compound  system  functional  remark  result
SiH3F/C54-TiSi2(131) (Si/Ti-terminated, axis convention a < b < c)  -  rev-vdW-DF2  this method missed its lab check on binding energies  free energy of adsorption with harmonic vibrational contributions at 200 °C and 10 Pa -0.09 eV; free energy of adsorption with harmonic vibrational contributions at 300 °C and 10 Pa 0.16 eV; free energy of adsorption with harmonic vibrational contributions at 400 °C and 10 Pa 0.41 eV
cubic diamond (C)  substitutional sulfur impurity  HSE06 hybrid DFT  -  S–C nearest-neighbour bond length for charge -1 1.70 angstrom; magnitude of the S displacement from its lattice site for defect charge -1 0.30 angstrom